crystal & system & method & remark & lattice contribution to thermal conductivity at 300 K including boundary scattering with L$_{b}$ = 20 nm [W m⁻¹ K⁻¹] & lattice contribution to thermal conductivity at 300 K including boundary scattering with L$_{b}$ = 100 nm [W m⁻¹ K⁻¹] & lattice contribution to thermal conductivity at 300 K including boundary scattering with L$_{b}$ = 1000 nm [W m⁻¹ K⁻¹] \\
\hline
4H-SiC & As$_{\mathrm{C}}$, 4H polytype, C(h) site, q = +1, no phonon-carrier scattering, defect concentration 1×10²⁰ cm⁻³, directionally averaged & PBEsol (partly with r2SCAN force constants) + T-matrix and Boltzmann transport & the same calculation in r2SCAN missed its lab check on dopants that give free carriers; the defect's scattering is probably a little low & 24.3 & 50.7 & 87.0 \\